Computed values

1. ferroelectric LiTaO3 (R3c), (11-20) surface, 10.3 Å film: CHGNet 0.3.0 (machine-learned potential) surface formation energy 0.95 J/m2
2. PtGe2 (Pnnm), (010) surface, 15.5 Å film: r2SCAN (remark: doubtful: it includes the strain energy of another functional's geometry) surface formation energy 1.22 J/m2
3. TiAl₂ (010) (Cmmm), slab thickness = 6.1 Å: LDA (VWN) (remark: doubtful: it includes the strain energy of another functional's geometry) surface formation energy 1.83 J/m2
4. FeB-type TiSi (Pnma), (100) surface, 6.5 Å film: r2SCAN (remark: doubtful: it includes the strain energy of another functional's geometry) surface formation energy 2.40 J/m2
5. C49 TiSi2 (Cmcm), (100) surface, 3.5 Å film: LDA (remark: doubtful: it includes the strain energy of another functional's geometry) surface formation energy 2.46 J/m2
6. BPC₂ (110) (P222₁), slab thickness = 11.4 Å: PET-OMat-S (machine-learned potential) surface formation energy 1.66 J/m2
7. chlorargyrite (silver chloride), (001) surface, slab thickness = 5.5 Å: LDA (remark: doubtful: it includes the strain energy of another functional's geometry) surface formation energy 0.41 J/m2
8. B2 WMo (110) (Pm3̄m), slab thickness = 6.7 Å: EAM (force field) surface formation energy 2.39 J/m2
9. TiRuNiGa (P4mm), (110) surface, 4.3 Å film: PBE (remark: doubtful: it includes the strain energy of another functional's geometry) surface formation energy 1.54 J/m2
10. SnS2 (Fd-3m), (001) surface, 7.8 Å film: PBE (remark: doubtful: it includes the strain energy of another functional's geometry) surface formation energy 0.28 J/m2
11. hexagonal close-packed zirconium (112̄0), slab thickness = 4.8 Å: PBEsol (remark: doubtful: it includes the strain energy of another functional's geometry) surface formation energy 1.97 J/m2 [lab value: Zr (α (hcp), P63/mmc): mean surface energy = 1.9 J/m²]
12. TiTaGe₂Si₂ (110) (F222), slab thickness = 6.3 Å: SevenNet-l3i5 (machine-learned potential) surface formation energy 1.57 J/m2
13. matlockite-type BaFI (P4/nmm), (100) surface, 11.5 Å film: PBE+D3(BJ) (remark: doubtful: it includes the strain energy of another functional's geometry) surface formation energy 0.46 J/m2
14. CrTaN₂ (010) (Cm), slab thickness = 4.1 Å: PET-OMat-S (machine-learned potential) (remark: not the ground state) surface formation energy 1.35 J/m2
15. GeO2 (Pa-3), (001) surface, 7.1 Å film: LDA (remark: doubtful: it includes the strain energy of another functional's geometry) surface formation energy 2.04 J/m2
16. Cu₃Al₂ (001) (C2/m), slab thickness = 8.5 Å: EAM (force field) surface formation energy 1.56 J/m2